DFT results

Zr2Ge (I4/mcm)
functional: PBEsol
atomic volume: 19.4 Å³/atom

monoclinic HfPt2S4 (No. 12)
functional: r²SCAN+rVV10
magnetic moment per atom: 0.00 μ_B/atom

cubic Ga3Tb (No. 221)
functional: r2SCAN
K0: 74 GPa

trigonal RhBiTeO6 (No. 163)
functional: r2SCAN
magnetic moment per atom: 0.00 μ_B/atom

orthorhombic Ru27La8CaSi17C (No. 38)
functional: r2SCAN
enthalpy of formation: -0.63 eV/atom

orthorhombic Bi7Y8Te9 (No. 35)
functional: r²SCAN+rVV10
ρ: 7.81 g/cm³
energy above the convex hull of competing phases: 19 meV per atom
cohesive energy of the solid: 4.36 eV/atom
N(EF): 0.18 per eV per atom

NdCoSi (P4/nmm)
functional: r2SCAN
atomic volume: 19.5 Å³/atom

SiC (P3m1)
functional: r2SCAN
enthalpy of formation: -0.20 eV/atom
experiment: SiC (phase not stated): formation enthalpy = -15 kcal/mol (298 K)

La2Ir2Al (C2/c)
functional: r2SCAN
magnetic moment per atom: 0.00 μ_B/atom

tetragonal CuBa4Na3Te4F4 (No. 111), (111) surface plane
functional: r²SCAN+rVV10
γ_surf: 0.54 J/m^2

trigonal AlInAg2O4 (No. 164)
functional: HSE06
enthalpy of formation: -1.45 eV/atom

Mo5PtGe2 (I4/mcm)
functional: r2SCAN
atomic volume: 15.3 Å³/atom